Computed values

When MoOBr(ads) → MoBr(ads) + O(ads) on Si-terminated Mo<sub>3</sub>Si(110) at an O precoverage of 8.9 nm⁻² (supercell area of 1.35 nm²) is calculated with rev-vdW-DF2 (remark: this method missed its lab check on clean surfaces' barriers; the surface itself rearranges; the layer has a lower arrangement that the search missed; the layer rearranges into a higher form than its reference, and a lower one may exist), the activation energy (E<sub>a</sub>) relative to the adsorbed reactant state is 0.74 eV.
We ran optB88-vdW//rev-vdW-DF2 on conversion of the ring species cyclo[C(CHCHO)CHCHCHCH]* to cyclo[C(CHCO)CHCHCHCH]* with release of H* onto Rh(100) (remark: the same calculation in rev-vdW-DF2 missed its lab check) and found that its activation energy (E<sub>a</sub>) relative to the adsorbed reactant state is 0.61 eV and its transition-state energy relative to the gas-phase reactant is -4.09 eV.
When TiBr<sub>4</sub>(ads) → TiBr<sub>3</sub>(ads) + Br(ads) on Al-terminated Al<sub>3</sub>Ti(110), CH<sub>3</sub>-precovered at 7.1 nm⁻² (supercell area of 1.4 nm²) is calculated with optB88-vdW//rev-vdW-DF2 (remark: the same calculation in rev-vdW-DF2 missed its lab check on clean surfaces' barriers; an adsorbed state may be short-lived; the layer has a lower arrangement that the search missed; the search may have missed a lower arrangement of the layer; the layer is metastable; getting through the layer probably has a higher barrier), the activation energy (E<sub>a</sub>) relative to the adsorbed reactant state is 1.44 eV.
When the reaction Al(acac)Cl2* → Al(acac)Cl* + Cl* on Al-terminated Ni2Al3(10-11) (acac: acetylacetonate) is calculated with RPBE//rev-vdW-DF2, the activation energy (E<sub>a</sub>) relative to the adsorbed reactant state is 0.07 eV and the transition-state energy relative to the gas-phase reactant is -0.95 eV.
When the splitting of surface-bound AlH(CH<sub>3</sub>)<sub>2</sub> into adsorbed Al(CH<sub>3</sub>)<sub>2</sub> and one hydrogen adatom on the aluminum-terminated (110) face of Al<sub>3</sub>Ta precovered with 8.6 chlorine atoms per square nanometer (supercell area of 1.4 nm²) is calculated with rev-vdW-DF2 (remark: this method missed its lab check on clean surfaces' barriers; the surface itself rearranges; the layer rearranges into a lower form than its reference; the layer has a lower arrangement that the search missed; counts from the reactant's rearranged layer; may include a further rebuilding of the surface; the barrier may be too low, as DFT didn't follow the whole path), the activation energy (E<sub>a</sub>) relative to the adsorbed reactant state is 0.08 eV.
When the reaction Ir(EtCp)(chd)* → Ir(chd)* + (EtCp)* on Ir(111) precovered with 5.6 NH per nm² (1.61 nm² cell, chd: 1,3-cyclohexadiene) is calculated with optB88-vdW//rev-vdW-DF2 (remark: the same calculation in rev-vdW-DF2 missed its lab check on clean surfaces' barriers; the layer rearranges into a lower form than its reference; counts from the reactant's rearranged layer; the top may be too high, as its layer is in a higher form than the reactant's; the search may have missed a lower arrangement of the layer; the path may rise further; only an estimate, as no saddle converged), the activation energy (E<sub>a</sub>) relative to the adsorbed reactant state is 1.43 eV.
We ran rev-vdW-DF2 on the reaction Ru(EtCp)2* → Ru(EtCp)* + (EtCp)* on Ru(10-15) precovered with 11.8 H per nm² (supercell area of 1.69 nm²) (remark: this method missed its lab check on clean surfaces' barriers; an adsorbate's ring lies on the surface, and has nearly left its metal; an adsorbed state may be short-lived) and found that its activation energy (E<sub>a</sub>) relative to the adsorbed reactant state is 0.55 eV.
We ran r2SCAN+rVV10//rev-vdW-DF2 on the dissociation of CH<sub>3</sub>CH<sub>2</sub>CH<sub>2</sub>CH<sub>2</sub>* into CH<sub>3</sub>CH<sub>2</sub>CH<sub>2</sub>CH* and H* on the Si-terminated HfSi(210) surface (lattice parameters b < c < a) (remark: the same calculation in rev-vdW-DF2 missed its lab check) and found that its activation energy (E<sub>a</sub>) relative to the adsorbed reactant state is 0.79 eV.
We ran RPBE//rev-vdW-DF2 on the splitting of surface-bound CoH(PF<sub>3</sub>)<sub>4</sub> into adsorbed Co(PF<sub>3</sub>)<sub>4</sub> and one hydrogen adatom on the silicon-terminated (111) face of CoSi<sub>2</sub> precovered with 4.7 iodine atoms per square nanometer (supercell area of 1.49 nm²) (remark: the reactant is unbound in this method, so this means little) and found that its activation energy (E<sub>a</sub>) relative to the adsorbed reactant state is 1.85 eV.
When the reaction TiCpCl* → Ti(Cp)* + Cl* on Si/Ti-terminated Ti5Si3(0001) is calculated with r2SCAN+rVV10//rev-vdW-DF2 (remark: the same calculation in rev-vdW-DF2 missed its lab check; run without spin, with rev-vdW-DF2's change with spin added; the program warned about an electronic state), the activation energy (E<sub>a</sub>) relative to the adsorbed reactant state is 0.50 eV.
We ran optB88-vdW//rev-vdW-DF2 on Si<sub>2</sub>Cl<sub>6</sub>* → SiCl<sub>2</sub>SiCl<sub>3</sub>* + Cl* on Ni/Si-terminated NiSi(111) with 1.9 (Cp) per nm² already adsorbed (supercell area of 1.54 nm²) (remark: the same calculation in rev-vdW-DF2 missed its lab check on clean surfaces' barriers) and found that its activation energy (E<sub>a</sub>) relative to the adsorbed reactant state is 0.52 eV and its transition-state energy relative to the gas-phase reactant is -0.44 eV.
We ran rev-vdW-DF2 on the reaction Ti(CH3CH(CH3)O)4* → Ti(CH3CH(CH3)O)3* + CH3CH(CH3)O* on Si/Ti-terminated C54-TiSi2(131) (axes a < b < c) (remark: this method missed its lab check; the barrier may be too low, as DFT didn't follow the whole path) and found that its activation energy (E<sub>a</sub>) relative to the adsorbed reactant state is 0.15 eV and its transition-state energy relative to the gas-phase reactant is -3.59 eV.